Calculated properties

- amorphous HfO2 with 6.7 OH/nm², reaction O-H* + B2H6 → O-B2H5* + H2, 1.19 nm² supercell, gas pressure 10 Pa: transition-state theory on optB88-vdW//r²SCAN+rVV10 (remark: r2SCAN+rVV10 missed its lab check on sticking probabilities; a lower path may exist; one patch of a glass that a learned potential made; other bonds change too) log10 of the net rate per site in s⁻¹, ignoring competing reactions (150 °C) -1.8, log10 of the net rate per site in s⁻¹, ignoring competing reactions (250 °C) -1.4, log10 of the net rate per site in s⁻¹, ignoring competing reactions (350 °C) -1.2, log10 of the net rate per site in s⁻¹, ignoring competing reactions (450 °C) -1.0
- bare Ru(0001), reaction Ru(tmm)(CO)3 → Ru(tmm)(CO)2* + CO* (Ru(tmm)(CO)3 = tricarbonyl(trimethylenemethane)ruthenium) at a full inhibitor layer of benzenethiol (bound by PhSH → C6H5S* + ½ H2; 1.9 per nm²), less one molecule per cell,, 1.57 nm² cell: r²SCAN+rVV10 (remark: an unconfirmed saddle; the inhibitors move aside, over an unknown barrier) reacting Ru-C distance at the transition state (shorter of two) 1.99 Å, reacting Ru-C distance at the transition state (longer of two) 2.55 Å, reacting Ru-Ru distance at the transition state 2.80 Å
- TiN(111), with a full layer of O in the places of the next N, and H on one O in three, carrying the product of O-H* + CoCp2 → O-Co(C5H5)* + CpH, H2 adsorbed, 0.93 nm² cell: transition-state theory on optB88-vdW//r²SCAN+rVV10 (remark: not checked against measurements; the precursor's own reaction is doubtful) Arrhenius activation energy of molecular desorption (250 °C) 0.04 eV, log10 of the rate constant of molecular desorption in s⁻¹ (150 °C) 12.2, log10 of the rate constant of molecular desorption in s⁻¹ (250 °C) 12.3, log10 of the rate constant of molecular desorption in s⁻¹ (350 °C) 12.3, log10 of the rate constant of molecular desorption in s⁻¹ (450 °C) 12.4
- pristine Cu(111), reaction C3H7O* → C3H6O + H* at a full inhibitor layer of isopropanol (bound by iPrOH → C3H7O* + ½ H2; 3.4 per nm²), lateral cell area: 1.48 nm²: RPBE//r²SCAN+rVV10 (remark: r2SCAN+rVV10 missed its lab check on layers' densities and losses) activation barrier 1.17 eV, reaction energy (to the adsorbed products) 0.22 eV, reaction energy (to the separated products) -0.28 eV, desorption energy of the gaseous product -0.50 eV
- pristine W(110), triisobutylaluminium adsorbed on a full inhibitor layer of aniline (bound by aniline → C6H6N* + ½ H2; 2.7 per nm²), less one molecule per cell,, 1.48 nm² supercell, gas pressure 10 Pa: transition-state theory on optB88-vdW//r²SCAN+rVV10 (remark: not checked against measurements; with estimated vibrations) log10 of the equilibrium fractional coverage by the intact molecule, ignoring reactions (250 °C) 0.0
- amorphous SiO2 with 4.1 OH/nm², reaction O-H* + CoCp(CO)2 → O-Co(CO)2* + CpH (CoCp(CO)2 = dicarbonyl(cyclopentadienyl)cobalt) at a full inhibitor layer of acetic acid (bound by AcOH + OH* → C2H3O2* + H2O; 3.4 per nm²), less one molecule per cell,, 1.45 nm² supercell, gas pressure 10 Pa: transition-state theory on r²SCAN+rVV10 (remark: not checked against measurements; one patch of a glass that a learned potential made; the slab has a lower form; with estimated vibrations) log10 of the net rate per site in s⁻¹, ignoring competing reactions (150 °C) -18.1, log10 of the net rate per site in s⁻¹, ignoring competing reactions (250 °C) -14.8, log10 of the net rate per site in s⁻¹, ignoring competing reactions (350 °C) -12.4